Simulation summary

Mo3WS8 (Pm) by r2SCAN+D3(BJ) -> ρ 5.541 g/cm^3, avg. NN distance r_NN 2.406 angstrom, cell length a 5.700 angstrom, lattice parameter b 3.216 angstrom, lattice parameter c 11.96 angstrom, lattice angle β of the conventional cell 95.41 degrees
LiMnAs (P4/nmm) by DFT-PBE -> ρ 5.055 g/cm^3, avg. NN distance r_NN 2.517 angstrom, cell length a 3.737 angstrom, lattice parameter c 6.436 angstrom, average of the 12 shortest interatomic distances from the Mn site 2.649 angstrom; vs experimental value: LiMnAs (LiMnP type, P4/nmm): density 4.02 g/cm³ (measured density)
Ni2FeMo (P4/mmm) by DFT-PBE -> ρ 9.077 g/cm^3, avg. NN distance r_NN 2.538 angstrom, cell length a 2.581 angstrom, lattice parameter c 7.395 angstrom, average of the 12 shortest interatomic distances from the Mo site 2.642 angstrom
TaHf2CN2 (Pm) by DFT-PBEsol -> ρ 14.22 g/cm^3, avg. NN distance r_NN 2.224 angstrom, cell length a 5.499 angstrom, lattice parameter b 3.166 angstrom, lattice parameter c 7.754 angstrom, lattice angle β of the conventional cell 90.24 degrees
chalcopyrite AgAlS2 (I-42d) by DFT-PBE -> ρ 3.820 g/cm^3, avg. NN distance r_NN 2.351 angstrom, cell length a 5.740 angstrom, lattice parameter c 10.50 angstrom, average of the 4 shortest interatomic distances from the S site 2.425 angstrom; vs experimental value: density 3.94 g/cm³ (chalcopyrite), a = 5.72, c = 10.13 Å (chalcopyrite)
CdZnSSe (P3m1) by DFT-PBE -> ρ 4.838 g/cm^3, avg. NN distance r_NN 2.476 angstrom, cell length a 4.102 angstrom, lattice parameter c 27.21 angstrom, average of the 4 shortest interatomic distances from the Cd site 2.603 angstrom
wurtzite GaSb (P63mc) by DFT-PBE -> ρ 5.300 g/cm^3, avg. NN distance r_NN 2.688 angstrom, cell length a 4.381 angstrom, lattice parameter c 7.220 angstrom, average of the 4 shortest interatomic distances from the Ga site 2.691 angstrom; vs experimental value: GaSb (zincblende, F-43m): density 5.614 g/cm³
TaPb2LuO6 (P4/mmm) by DFT-r2SCAN -> ρ 10.03 g/cm^3, avg. NN distance r_NN 2.177 angstrom, cell length a 4.156 angstrom, lattice parameter c 8.301 angstrom, average of the 2 shortest interatomic distances from the Ta site 1.937 angstrom
CuAu-I ordered GaInAs2 by DFT-PBEsol -> ρ 5.475 g/cm^3, avg. NN distance r_NN 2.513 angstrom, cell length a 4.149 angstrom, lattice parameter c 5.892 angstrom, smallest separation between any gallium atom and another atom 2.479 angstrom
HfZrGeSnO8 (I-4) by DFT-PBEsol -> ρ 7.505 g/cm^3, avg. NN distance r_NN 1.927 angstrom, cell length a 4.976 angstrom, lattice parameter c 10.53 angstrom, average of the 4 shortest interatomic distances from the Sn site 1.985 angstrom
PbMgSe2 (P3m1) by rVV10 -> ρ 4.934 g/cm^3, avg. NN distance r_NN 2.690 angstrom, cell length a 4.310 angstrom, lattice parameter c 8.149 angstrom, average of the 4 shortest interatomic distances from the Mg site 2.614 angstrom
rock-salt HfN by DFT-PBE -> ρ 13.58 g/cm^3, avg. NN distance r_NN 2.274 angstrom, cell length a 4.549 angstrom, average of the 6 shortest interatomic distances from the N site 2.274 angstrom; vs experimental value: density 13.6 g/cm³ (NaCl type), a = 4.51 Å (cubic, combustion-synthesized powder)
NbSi2CGe2 (P3m1) by DFT-PBEsol -> ρ 5.502 g/cm^3, avg. NN distance r_NN 2.193 angstrom, cell length a 3.074 angstrom, lattice parameter c 11.30 angstrom, average of the 4 shortest interatomic distances from the Nb site 2.653 angstrom
matlockite-type BaFCl by DFT-r2SCAN -> ρ 4.551 g/cm^3, avg. NN distance r_NN 2.839 angstrom, cell length a 4.400 angstrom, average of the 4 shortest interatomic distances from the Ba site 2.649 angstrom; vs experimental value: density 4.51 g/cm³ (tetragonal, 291 K), a = 4.394 Å (PbFCl type)
Al2TeSe (P4/mmm) by DFT-r2SCAN -> ρ 5.178 g/cm^3, avg. NN distance r_NN 2.964 angstrom, cell length a 3.458 angstrom, lattice parameter c 6.987 angstrom, average of the 13 shortest interatomic distances from the Al site 3.160 angstrom
Zn2Au (Fm-3m) by DFT-PBEsol -> ρ 10.12 g/cm^3, avg. NN distance r_NN 2.595 angstrom, cell length a 5.992 angstrom, average of the 4 shortest interatomic distances from the Zn site 2.595 angstrom
WTaCO (P3m1) by DFT-PBE -> ρ 12.66 g/cm^3, avg. NN distance r_NN 2.049 angstrom, cell length a 3.031 angstrom, lattice parameter c 6.476 angstrom, average of the 4 shortest interatomic distances from the O site 2.160 angstrom
Ga5CoHf (P4/mmm) by DFT-PBE -> ρ 8.574 g/cm^3, avg. NN distance r_NN 2.571 angstrom, cell length a 4.143 angstrom, lattice parameter c 6.613 angstrom, average of the 12 shortest interatomic distances from the Hf site 2.899 angstrom
SnZnO2 (P4/nmm) by rev-vdW-DF2 -> ρ 5.250 g/cm^3, avg. NN distance r_NN 2.141 angstrom, cell length a 3.942 angstrom, average of the 4 shortest interatomic distances from the Zn site 2.012 angstrom
AlGaIn2O6 (P-6m2) by DFT-PBEsol -> ρ 6.229 g/cm^3, avg. NN distance r_NN 1.964 angstrom, cell length a 3.293 angstrom, lattice parameter c 11.98 angstrom, average of the 6 shortest interatomic distances from the In site 2.183 angstrom
Sc3InN4 (P4/mmm) by DFT-PBE -> ρ 5.315 g/cm^3, avg. NN distance r_NN 2.246 angstrom, cell length a 3.224 angstrom, lattice parameter c 9.188 angstrom, average of the 6 shortest interatomic distances from the In site 2.313 angstrom
AlGa2P3 (P63mc) by DFT-PBE -> ρ 3.439 g/cm^3, avg. NN distance r_NN 2.382 angstrom, cell length a 3.884 angstrom, lattice parameter c 19.18 angstrom, average of the 4 shortest interatomic distances from the P site 2.384 angstrom
Sc2GeSiO7 (Cm) by DFT-PBEsol -> ρ 3.838 g/cm^3, avg. NN distance r_NN 1.752 angstrom, cell length a 6.463 angstrom, lattice parameter b 8.605 angstrom, lattice parameter c 4.821 angstrom, lattice angle β of the conventional cell 102.4 degrees
Bi2SnTe4 (I-4m2) by DFT-PBE -> ρ 6.882 g/cm^3, avg. NN distance r_NN 3.150 angstrom, cell length a 6.333 angstrom, lattice parameter c 12.60 angstrom, average of the 6 shortest interatomic distances from the Sn site 3.163 angstrom; vs experimental value: Bi2SnTe4 (trigonal, R-3m): density 7.49 g/cm³ (calculated from lattice parameters)
LiInO (P4/mmm) by DFT-r2SCAN -> ρ 5.753 g/cm^3, avg. NN distance r_NN 2.151 angstrom, cell length a 2.983 angstrom, lattice parameter c 4.469 angstrom, average of the 2 shortest interatomic distances from the Li site 2.109 angstrom
Hf3ZrO8 (Amm2) by DFT-r2SCAN -> ρ 9.370 g/cm^3, avg. NN distance r_NN 2.062 angstrom
Zn3AsBi (Cmme) by DFT-PBE -> ρ 6.551 g/cm^3, avg. NN distance r_NN 2.623 angstrom, cell length a 7.819 angstrom, lattice parameter b 9.262 angstrom, lattice parameter c 6.720 angstrom, average of the 2 shortest interatomic distances from the Zn site 2.561 angstrom
SnSSe (P3m1) by PBE+D3(BJ) -> ρ 5.317 g/cm^3, avg. NN distance r_NN 2.646 angstrom, cell length a 3.749 angstrom, lattice parameter c 23.58 angstrom, average of the 6 shortest interatomic distances from the Sn site 2.654 angstrom
ZrSnC2 (P-4m2) by DFT-PBEsol -> ρ 6.004 g/cm^3, avg. NN distance r_NN 2.186 angstrom, cell length a 3.581 angstrom, lattice parameter c 5.045 angstrom, average of the 4 shortest interatomic distances from the Zr site 2.181 angstrom
AlYN2 (P-6m2) by DFT (LDA) -> ρ 4.427 g/cm^3, avg. NN distance r_NN 2.135 angstrom, cell length a 3.698 angstrom, lattice parameter c 4.559 angstrom, average of the 5 shortest interatomic distances from the Y site 2.193 angstrom
MoNb (Cmmm) by DFT-PBE -> ρ 9.333 g/cm^3, avg. NN distance r_NN 2.780 angstrom, cell length a 3.229 angstrom, lattice parameter b 4.599 angstrom, lattice parameter c 4.525 angstrom, average of the 14 shortest interatomic distances from the Nb site 2.980 angstrom
Co2HfSc (P4/mmm), P4/mmm ordering, 67% unlike pairs by DFT-PBE -> ρ 9.095 g/cm^3, avg. NN distance r_NN 2.715 angstrom, cell length a 6.291 angstrom, lattice parameter c 6.299 angstrom